{"compound": "amorphous SiO2 with 4.1 OH per nm²", "system": "reaction O-H* + Ru(dmbd)(CO)3 → O-Ru(CO)3(dmbd·H)* (Ru(dmbd)(CO)3 = tricarbonyl(2,3-dimethylbutadiene)ruthenium) at a full inhibitor layer of bis(dimethylamino)dimethylsilane (bound by SiMe2(NMe2)2 + H* → SiC4H12N* + C2H7N; 2.1 per nm²), less one molecule per cell,, 1.45 nm² cell, gas at 10 Pa", "method": "transition-state theory on ωB97M-V//r2SCAN+rVV10", "remark": "not checked against measurements; one patch of a glass that a learned potential made; the reference layer relaxed to a lower form; the slab has a lower form; with estimated vibrations", "log10 of the net rate per site in s⁻¹, ignoring competing reactions (150 °C)": -20.7, "log10 of the net rate per site in s⁻¹, ignoring competing reactions (250 °C)": -17.4, "log10 of the net rate per site in s⁻¹, ignoring competing reactions (350 °C)": -15.2}